First-principles data

formula & symmetry & system & method & result \\
\hline
ordered Be$_{2}$ZnSe$_{2.5}$Te$_{0.5}$ & No. 156 & +0.5% biaxial strain in the (0001) plane & GGA-PBEsol & energy relative to the unstrained cell 0.414 meV/atom; mean in-plane stress, positive in tension 0.743 GPa \\
C4H10N4O2 & P21/c & - & r²SCAN+rVV10 & calculated smallest direct gap 4.750 eV \\